compound, symmetry, case, method, remark, result
the transition state of the gas-phase ligand exchange SnH3Cl + SiH4 → SnH4 + SiH3Cl, -, singlet path, ωB97X-D3(BJ), -, modulus of the imaginary frequency ω‡ 338 cm⁻¹; Sn–Si distance for the extra bond between the two reactants 3.12 Å; Mayer bond index of the additional Sn–Si bond joining the two reactants 0.19; net charge of the first reactant fragment from Hirshfeld population analysis 0.01 e
Ti3SiC2 (titanium carbosilicide), "P6_3/mmc, hexagonal", "vacancy-mediated migration of Nb, on Si's site, paired with a vacancy of Si", PBEsol on r2SCAN geometries, the same calculation in r2SCAN missed its lab check, extrinsic diffusion activation energy (fixed vacancy concentration) 1.02 eV
wurtzite ZnO, P63mc, "Pt on Zn's site, net spin 2 μB at charge +2 and 1 μB at charge +1", DD-r2SCAN, the spin is unsure, ΔQ (+2/+1) 5.17 amu^½ Å; maximum atomic displacement between charge states +2 and +1 0.26 Å
uncovered MgO(100) substrate, -, "one impact of a neutral 5 eV H atom, incident along the normal, on a line that passes 1.09 Å from O at the top and 1.11 Å from Mg at the top, slab at 0 K, depths below the host's highest atom, negative above it", r2SCAN molecular dynamics, "the total energy wasn't well conserved; one trajectory, not a mean", substrate kinetic energy E_k at 0.3 fs 0.00 eV; substrate kinetic energy E_k at 2.3 fs 0.00 eV; substrate kinetic energy E_k at 4.3 fs 0.00 eV; substrate kinetic energy E_k at 6.3 fs 0.00 eV; substrate kinetic energy E_k at 8.6 fs 0.04 eV; substrate kinetic energy E_k at 11.4 fs 0.40 eV
amorphous InGaZnO_x (In/Ga/Zn molar ratio 4/1/1), -, "O atom (bonded to 3 In; 2.78 Å from the defect) at interstitial H (charge -1; as a hydroxyl; nearest metals In at 2.6 Å, In at 2.6 Å, In at 2.7 Å, Ga at 3.1 Å and In at 3.1 Å)", HSE06 on r2SCAN geometries, "such values missed their lab check; a learned potential made the glass; metals trap two of the electrons, and in HSE06 such forms are almost never as stable as charge +1; includes a lasting rearrangement of the glass", ¹⁷O QCC (C_Q) 4.91 MHz
amorphous In-Ga-Zn oxide (In:Ga:Zn = 1:4:1), -, "O atom (bonded to 1 In, 1 Ga and 1 Zn; 3.35 Å from the defect) at interstitial H (charge -1; as a hydroxyl; nearest metals Ga at 2.4 Å, Ga at 2.4 Å, Ga at 2.5 Å, In at 2.6 Å and Ga at 2.8 Å)", LAK on r2SCAN geometries, "such values missed their lab check; a learned potential made the glass; metals trap two of the electrons, and in HSE06 such forms are almost never as stable as charge +1; includes a lasting rearrangement of the glass", ¹⁷O QCC (C_Q) 3.08 MHz
non-crystalline SiO2 with 4.1 F atoms per square nanometre, -, "ligand transfer F* + SiHCl(CH3)2 → H* + SiFCl(CH3)2, which hands H to a top Si atom (originally bonded to 3 O and 1 F), 1.45 nm² cell", transition-state theory on rev-vdW-DF2//r2SCAN+rVV10, "r2SCAN+rVV10 missed its lab check on barriers; one patch of a glass that a learned potential made; the surface is metastable, as it has a lower form", "log10 of the rate per empty site in s⁻¹ for gas-phase reactant at 1 Torr crossing the barrier at 150 °C -16.5; log10 of the rate per empty site in s⁻¹ for gas-phase reactant at 1 Torr crossing the barrier at 250 °C -13.3; log10 of the rate per empty site in s⁻¹ for gas-phase reactant at 1 Torr crossing the barrier at 350 °C -11.0; base-10 logarithm of the forward rate constant in s⁻¹ at 150 °C, with the adsorbed state as the initial state -8.8; base-10 logarithm of the forward rate constant in s⁻¹ at 250 °C, with the adsorbed state as the initial state -4.9; base-10 logarithm of the forward rate constant in s⁻¹ at 350 °C, with the adsorbed state as the initial state -2.2"
aqueous oxidation of the Si-H bond of SiH2(CH3)-H (a cluster model of hydrogen-rich SiC or SiCO) by peracetic acid, -, "3 further explicit waters, etchant at 1 mol/L, multistep oxidation", LC-ωPBE-D3(BJ)/SMD//B3LYP-D4, this method missed its lab check; the change with temperature is unreliable, log10 of the Eyring rate constant per bond (s⁻¹) at 80 °C and 1 M etchant -11.6